Q: What does r²SCAN give for W solute atom at the Σ9 (221) symmetric tilt grain boundary about the [1$\bar{1}$0] axis in body-centred cubic Mo (area per solute atom of 0.89 nm²) (remark: not checked against measurements)?
A: The E$_{seg}$^FS (substitutional site in bulk Mo → most stable site on either fracture surface, negative = bound) is 0.01 eV.